PBEsol predicts that Ag2Cu2TeO6 (C2/m, no. 12) has an average distance from the Ag site to its 6 nearest neighbors of 2.759 angstrom.

r2SCAN predicts that hexagonal close-packed Ru (P = 8 GPa) has a frequency of the lowest Γ-point optical mode (negative values denote imaginary frequencies) of 198.6 cm^-1.